Simulation summary

compound; system; method; remark; activation barrier with respect to the separately adsorbed reactants [eV]
reaction Me-amd* + HI* → HMe-amd* + I* on Rh(111); HMe-amd: N,N'-dimethylacetamidine, Me-amd: N,N'-dimethylacetamidinate; rev-vdW-DF2; this method missed its lab check; 0.20
reaction Mo(C6H6)2* + O* → Mo(C6H6)* + cyclo[CH(O)CHCHCHCHCH]* on Mo(110) precovered with 9.1 O per nm²; cell cross-section 1.75 nm^2; rev-vdW-DF2; "this method missed its lab check on clean surfaces' barriers; the barrier may be far too high, as the path may not begin at the reactant's lowest pose; a lower path, on which other bonds change too, may exist; DFT didn't follow the whole path"; 1.52
reaction Ru(acac)3* + H* → Ru(acac)2* + Hacac* on Ru(0001); Hacac: acetylacetone (enol), acac: acetylacetonate; r2SCAN+rVV10//rev-vdW-DF2; "the same calculation in rev-vdW-DF2 missed its lab check; an adsorbed state has a lower form, perhaps behind a barrier; only an estimate, as no saddle converged"; 1.02